single-layer SiS with the SnS-type structure, lowest form kept from a search in a 2×2 cell, on the polar form's lattice, space group Pc
functional: r2SCAN+rVV10
remark: not checked against measurements; only roughly relaxed, and may have returned to the polar or another known form
magnitude of the vacuum-level offset between its two sides: 0.17 V
thickness measured from the bottom atomic plane to the top atomic plane: 3.10 angstrom

an SnS-type monolayer of SiGeSeTe (Si and Te above, Ge and Se below), lowest form kept from a search in a 2×2 cell, on the polar form's lattice, space group Pm
functional: r2SCAN+rVV10
remark: not checked against measurements; only roughly relaxed, and may have returned to the polar or another known form
magnitude of the vacuum-level offset between its two sides: 0.18 V
thickness measured from the bottom atomic plane to the top atomic plane: 2.68 angstrom